DFT results

Q: What does DFT-r2SCAN give for H_O in a-InZnO (In:Zn = 1:2) (mean over sites) (remark: a learned potential made the glass; not checked against measurements; the RPA puts such levels lower in energy; some of its traps are shallow in r2SCAN, and may ionise in a larger cell)?
A: The trap depth Ec − Et (+/-) is -1.16 eV and the depth of the ε(+1/-1) transition level below the CBM, after any downhill hop at each charge is -1.20 eV.